* Co$_{2}$MnSi (Imm2), double counting: fixed, bands: r2scan, kelvin: 600: r²SCAN+DMFT at 600 K with a fixed double counting, paramagnetic band gap of the paramagnetic state from DMFT 0.0 eV, largest screened local moment along one axis from paramagnetic DMFT 2.63 μB, highest DMFT-calculated instantaneous local moment along the quantization axis 3.03 μB; vs measured: Co2MnSi (full-Heusler, Fm-3m): band gap = 0 eV (metallic, no gap)